* α-quartz silica (No. 154), (F_O–V_Si) defect complex, charge -3, atom: Si with 1 F at 1.58 Å and 3 O at 1.61 to 1.63 Å, 1.6 Å from the defect: r²SCAN ΔSCF (remark: such values missed their lab check; an unsure alignment; the frozen core may make Si's shifts 10 to 20% too large) Si 2p core-electron binding energy shift (ΔCEBE) relative to the pristine lattice -1.41 eV, Si 2p initial-state CLS vs. defect-free bulk -1.52 eV
* amorphous InGaZnO4 (cooled at 270 K/ps), In atom (bonded to 6 O at 2.07 to 2.31 Å), defect-free, quenched sample 5: r²SCAN with semicore states (remark: such values missed their lab check, which had only other elements; a learned potential made the glass; the sign means little, as η is near 1) ¹¹⁵In quadrupole coupling C_Q (eQV_zz/h) -176 MHz